crystal; space group; functional; remark; result
K3In(IO3)6; P-1; r2SCAN; -; "elastic constant (C24) -0.4 GPa; elastic constant (C25) -2.0 GPa; elastic constant (C26) 2.4 GPa; elastic constant (C34) -3.3 GPa; elastic constant (C35) 1.9 GPa; elastic constant (C36) 3.0 GPa"
CsHPO3F; P-1; r2SCAN; -; "elastic constant (C11) 23.8 GPa; elastic constant (C12) 17.9 GPa; elastic constant (C13) 9.2 GPa; elastic constant (C22) 34.7 GPa; elastic constant (C23) 13.9 GPa; elastic constant (C33) 25.3 GPa"
Rh6CaGe3Si; P-6m2; r2SCAN; -; "elastic constant (C11) 296 GPa; elastic constant (C12) 128 GPa; elastic constant (C13) 149 GPa; elastic constant (C33) 268 GPa; elastic constant (C44) 102 GPa"
GaAg2SbS4; Pmn2_1; r2SCAN; -; "elastic constant (C44) 7.2 GPa; elastic constant (C55) 16.4 GPa; elastic constant (C66) 14.4 GPa"
PdLi2H2; I4/mmm; r2SCAN; -; "elastic constant (C11) 81.3 GPa; elastic constant (C12) 32.6 GPa; elastic constant (C13) 20.7 GPa; elastic constant (C33) 122 GPa; elastic constant (C44) 35.2 GPa; elastic constant (C66) 27.6 GPa"
Ge2VO6; P21/c; r2SCAN+U; -; elastic constant (C46) 6.7 GPa
Ir3Sc3Ge2Si; P-62m; r2SCAN; -; "elastic constant (C11) 337 GPa; elastic constant (C12) 116 GPa; elastic constant (C13) 110 GPa; elastic constant (C33) 279 GPa; elastic constant (C44) 103 GPa"
RbEuS2; R-3m; r2SCAN+rVV10; -; "elastic constant (C11) 76.3 GPa; elastic constant (C12) 21.6 GPa; elastic constant (C13) 26.6 GPa; elastic constant (C33) 67.6 GPa; elastic constant (C44) 24.8 GPa; elastic constant (C14) 10.0 GPa"
Ga2PbO4; Ama2; r2SCAN; -; "elastic constant (C44) 24.2 GPa; elastic constant (C55) 38.1 GPa; elastic constant (C66) 33.2 GPa"
PdCaF6; R-3; r2SCAN; -; elastic constant (C15) -10.1 GPa
C11H4O3S2; P2_1; r2SCAN+rVV10; -; elastic constant (C46) -4.6 GPa
Ga3Pt2PdSc3; P-62m; r2SCAN; -; "elastic constant (C11) 213 GPa; elastic constant (C12) 97.6 GPa; elastic constant (C13) 113 GPa; elastic constant (C33) 131 GPa; elastic constant (C44) 61.3 GPa"
C10H12BrNO3S; P2_1; r2SCAN+rVV10; -; "elastic constant (C44) 5.2 GPa; elastic constant (C55) 7.0 GPa; elastic constant (C66) 4.2 GPa; elastic constant (C15) 2.3 GPa; elastic constant (C25) 2.7 GPa; elastic constant (C35) -2.4 GPa"
Ca2SrBaS4; Imma; r2SCAN+rVV10; -; "elastic constant (C11) 98.3 GPa; elastic constant (C12) 45.5 GPa; elastic constant (C13) 21.4 GPa; elastic constant (C22) 102 GPa; elastic constant (C23) 21.3 GPa; elastic constant (C33) 125 GPa"
IrRhTiSc; F-43m; r2SCAN; elastically unstable; "elastic constant (C11) 180 GPa; elastic constant (C12) 194 GPa; elastic constant (C44) 65.9 GPa"
V5Mn3; P4/mmm; r2SCAN; -; "elastic constant (C11) 222 GPa; elastic constant (C12) -5.0 GPa; elastic constant (C13) -2.7 GPa; elastic constant (C33) 261 GPa; elastic constant (C44) 68.4 GPa; elastic constant (C66) 74.2 GPa"